Calculated properties

* TaGa2Al(100) surface (I4/mmm), film thickness 15.2 Å: optB88-vdW calculated bandgap 0.0 eV
* SrMgPdAg (R3m): PBEsol lowest zone-center optical phonon frequency (negative if imaginary) 85.08 cm^-1